MACE-MPA-0 (machine-learned potential) run on tetragonal Al3Ir6Nb2Si (I4mm) finished: Hill-averaged shear modulus G_H = 124.4 GPa, VRH-averaged elastic modulus E = 324.0 GPa, highest Γ-point phonon frequency of the simulation cell = 384.8 cm^-1, NbIr3Al2–NbIr3Si2 mixing energy (P4/mmm endmembers as reference) = -10.11 meV atom⁻¹, VRH Poisson's ratio = 0.302, v_L (polycrystal) = 5.598 km s⁻¹
r2SCAN+SOC run on Sr2MgZn (R3m), (11-20) surface, 4.7 Å film finished: electronic density of states near the Fermi level (within about 0.2 eV) = 1.014 states/eV per atom